Simulation summary

## Mn5Hg2S6Se (Imm2, #44)
PBEsol results
remark: not the ground state
density of states within about 0.4 eV of the Fermi level: 0.351 states/eV per atom
spin polarisation near the Fermi level: -27.41 %
largest spin moment on one atom: 4.229 μB